DFT results

Task: estimate the r2SCAN result for CoRuCuAl2 [Pmn21] ((2+2) SL).
Answer: net magnetization 0.17 μB per atom

Task: estimate the PET-OMat-S (machine-learned potential) result for Y2Ni2Au [Cmmm].
Answer: Voigt–Reuss–Hill shear modulus 32.15 GPa, Young's modulus (Voigt–Reuss–Hill average) 86.17 GPa, highest phonon frequency at q = 0 for the cell used in the calculation 226.1 cm^-1, ν (Hill average) 0.340, polycrystalline longitudinal sound velocity 3.960 km s⁻¹ and isotropic aggregate VS 1.949 km s⁻¹

Task: estimate the r2SCAN result for Zr2SiGe [Pmc21] ((1+1) SL).
Answer: calculated density 6.459 g/cm³, nearest-neighbor distance averaged over all atoms 2.644 Å, lattice parameter a 3.847 Å, unit-cell parameter b 5.362 Å, length of lattice vector c 7.058 Å and mean separation ⟨d⟩ between silicon and its 9 closest neighbors 2.752 Å

Task: estimate the PBEsol result for V2CGe [P63/mmc].
Answer: N(E) within ~0.4 eV of EF 0.663 states/eV per atom